DFT results

Compound; System; Theory; Remark; Result
bare amorphous Al2O3 substrate; "surface O atom (bonded to 2 Al, and to Si of the adsorbate; 0.3 Å below the adsorbate-free surface's top heavy atom; one of 2 alike) beside reacted SiCl4 (split into Cl2Si (on O) and 2 × Cl (on Al)), surface coverage 0.90 nm⁻²"; r²SCAN+rVV10; "one small patch, and a learned potential made the glass; other products may be lower"; "bond distance R(O–Al) 1.86 angstrom; distance from surface O to the bonded Si atom of the adsorbate 1.64 angstrom"
AlN(10-10) slab with each top Al terminated by a single OH and each top N by a single H; "surface O atom (bonded to Al, and to Hf of the adsorbate; level with the adsorbate-free surface's top heavy atom) beside the adsorbed product of the step O-H* + HfCl4 → O-HfCl3* + HCl, surface coverage 1.08 nm⁻²"; r²SCAN+rVV10; "the surface is metastable, as it has a lower form; the product may have lower forms"; "bond distance R(O–Al) 1.73 angstrom; distance from surface O to the bonded Hf atom of the adsorbate 1.89 angstrom"